Calculated properties

compound; case; method; remark; result
(0001)-oriented graphite; one impact of a neutral 5 eV Ar atom, incident at 45° from the normal, on a line that passes 1.42 Å from C at the top and 0.43 Å from C at the top, slab at 0 K, depths below the host's highest atom, negative above it; r2SCAN molecular dynamics; "the total energy wasn't well conserved; one trajectory, not a mean"; "substrate kinetic energy Ek at 98.8 fs 1.03 eV; substrate kinetic energy Ek at 117 fs 0.80 eV; substrate kinetic energy Ek at 135.2 fs 0.82 eV; substrate kinetic energy Ek at 153.3 fs 1.09 eV; substrate kinetic energy Ek at 171.5 fs 1.38 eV; substrate kinetic energy Ek at 213.1 fs 1.38 eV"
the gas-phase oxidative addition Ir(C2H4)(acac) + HCl → IrH(C2H4)(acac)Cl; acac: acetylacetonate; collision theory for hard spheres 5 Å across; "not checked against measurements; no saddle was found, and the real rate may be far lower; may be far slower at low pressure"; "base-10 logarithm of an upper limit to the limiting high-pressure rate constant k∞ in cm³ molecule⁻¹ s⁻¹ at 100 °C -9.4; base-10 logarithm of an upper limit to the limiting high-pressure rate constant k∞ in cm³ molecule⁻¹ s⁻¹ at 200 °C -9.4; base-10 logarithm of an upper limit to the limiting high-pressure rate constant k∞ in cm³ molecule⁻¹ s⁻¹ at 300 °C -9.3; base-10 logarithm of an upper limit to the limiting high-pressure rate constant k∞ in cm³ molecule⁻¹ s⁻¹ at 400 °C -9.3"
methylated a-SiO2 (SiOCH model) with 2.8 Si-CH3 and 1.4 OH per nm²; reaction O-H* + SiMe3(NMe2) → O-SiMe3* + HNMe2 (SiMe3(NMe2) = (dimethylamino)trimethylsilane), 1.45 nm² cell; ωB97M-V//r2SCAN+rVV10; "r2SCAN+rVV10 missed its lab check on barriers; one patch of a glass that a learned potential made; the slab may have a lower form"; "ΔE‡ (from the adsorbed state) 0.50 eV; ETS − E(separated reactants) -0.32 eV"
a stack of orthorhombic Hf0.5Zr0.5O2 between TiN(111) electrodes with 5.6 more O per nm²; interface 2; PBEsol; "one small model of the interface; the same calculation in HSE06 failed its lab check"; metal/oxide electron barrier height 0.64 eV
non-crystalline Al2O3; reaction Al-O + HBr → Al-Br + H-O of one molecule with one Al-O bond, at one 1.88 Å bond picked for a low transition state, with the attacked Al bonded to 5 O, and the leaving O to 3 Al at angles of 94° and 131° to the bond; r2SCAN+rVV10; "this method missed its lab check on reaction energies; a learned potential made the glass; other bonds change too; the search is unsure in glasses with a metal; the molecule falls apart with no barrier; the attacked bond doesn't fully break"; "Gibbs free energy of reaction at 25 °C with each gas at 1 bar 0.54 eV; Gibbs free energy of reaction at 400 °C with each gas at 1 bar 1.14 eV; Gibbs free energy of reaction at 900 °C with each gas at 1 bar 1.92 eV"
clean amorphous InGaZnO4 surface; "O atom (in C5HF6O2; bonded to C, and to Zn of the surface) of reacted hexafluoroacetylacetone (enol) (split into C5HF6O2 (on In and Zn) and H (on O)), coverage 0.86 per nm²"; HSE06 ΔSCF on r2SCAN+rVV10 geometries; "its lab check passed, but had no case like this; one small patch, and a learned potential made the glass; other products may be lower"; "EB(O 1s) (adsorbate-free surface E_vac = 0, calibrated to one experimental line) 538.35 eV; O 1s chemical shift referenced to the substrate's own O 1s line 2.31 eV"
clean TiN (100) facet; "reaction Mo(NtBu)2(NMe2)2 → Mo(NtBu)2(NMe2)* + NMe2* (Mo(NtBu)2(NMe2)2 = bis(tert-butylimido)bis(dimethylamido)molybdenum) at a full inhibitor layer of acetylacetone (enol) (bound by Hacac → C5H7O2* + ½ H2; 3.4 per nm²), 1.78 nm² cell, gas at 10 Pa"; transition-state theory on r2SCAN+rVV10; "not checked against measurements; from a constrained structure, not a true saddle; its electronic state is in doubt; with estimated vibrations"; "Arrhenius Ea of the reaction from the adsorbed state at 250 °C 4.01 eV; log10(A / s⁻¹) for the reaction from the adsorbed state at 250 °C 8.6; log k (base 10, k in s⁻¹) for the surface reaction from the adsorbed state at 250 °C -30.1"
RhAl(110) slab with Al/Rh termination carrying adsorbed Al(N(CH3)2)3; -; detailed balance with unit sticking on optB88-vdW//rev-vdW-DF2; the same calculation in rev-vdW-DF2 missed its lab check on binding energies; "log10 of the desorption rate constant in s⁻¹ at 200 °C -10.8; log10 of the desorption rate constant in s⁻¹ at 300 °C -5.6; log10 of the desorption rate constant in s⁻¹ at 400 °C -2.0"